Calculated properties

## Si2H6 adsorbed on Ni-terminated δ-Ni2Si(100) (axes b < a < c) precovered with 13.4 Si per nm², surface cell area 1.05 nm²
optB88-vdW//rev-vdW-DF2 results
remark: the same calculation in rev-vdW-DF2 missed its lab check on clean surfaces
energy of adsorption (negative = exothermic): -0.53 eV

## Pt(MeCp)Me3 adsorbed on fluorinated bixbyite In2O3(111), with 3.4 bridging F per nm², coverage 0.56 per nm², intact
rev-vdW-DF2//r2SCAN+rVV10 results
remark: not checked against measurements
adsorption energy, defined as E(adsorbate/surface) − E(surface) − E(free adsorbate): -1.00 eV

## HCOOH on Ru(10-15) with 2.4 Me-amd nm⁻² preadsorbed, 1.69 nm² cell, Me-amd: N,N'-dimethylacetamidinate
optB88-vdW//rev-vdW-DF2 results
remark: the same calculation in rev-vdW-DF2 missed its lab check on clean surfaces
energy of adsorption (negative = exothermic): -0.84 eV

## SiMe3Cl adsorbed on fluorinated rutile GeO2(110), with 5.6 terminal F and 5.6 bridging F per nm², non-dissociative adsorption, θ = 0.93 nm⁻²
ωB97M-V//r2SCAN+rVV10 results
remark: not checked against measurements; depends on the slab's thickness
adsorption energy, defined as E(adsorbate/surface) − E(surface) − E(free adsorbate): -0.45 eV

## acetic acid adsorbed on AlN(0001), with OH on three in four of the top Al atoms and H2O on the rest, coverage 1.00 per nm², intact
RPBE-D3//r2SCAN+rVV10 results
remark: not checked against measurements; the slab has an unscreened polarization field; the surface is metastable, as it has a lower form; at best metastable, as a reacted form is lower in r2SCAN+rVV10
adsorption energy, defined as E(adsorbate/surface) − E(surface) − E(free adsorbate): -0.73 eV

## Al(CH3)3 adsorbed on Al-terminated γ-TiAl(110) precovered with 4.4 N(CH3)2 per nm², 1.37 nm² cell
r2SCAN+rVV10//rev-vdW-DF2 results
remark: the same calculation in rev-vdW-DF2 missed its lab check on clean surfaces; an adsorbed state may be short-lived; it may split as it lands; the slab's lower magnetic state isn't used
energy of adsorption (negative = exothermic): -0.50 eV

## CH3 on Si-precovered (14.4 Si/nm²) Ru/Si-terminated CsCl-type RuSi(110), surface cell area 0.97 nm²
r2SCAN+rVV10//rev-vdW-DF2 results
remark: the same calculation in rev-vdW-DF2 missed its lab check on clean surfaces; the surface itself rearranges; the layer rearranges into a higher form than its reference, and a lower one may exist
energy of adsorption (negative = exothermic): -2.38 eV
adsorption energy relative to that on the clean surface (positive = destabilized): -0.70 eV

## InMe3 adsorbed on bare zinc-blende ZnS(110), non-dissociative adsorption, θ = 0.82 nm⁻²
HSE06-D3//r2SCAN+rVV10 results
remark: the same calculation in r2SCAN+rVV10 missed its lab check
adsorption energy, defined as E(adsorbate/surface) − E(surface) − E(free adsorbate): -1.24 eV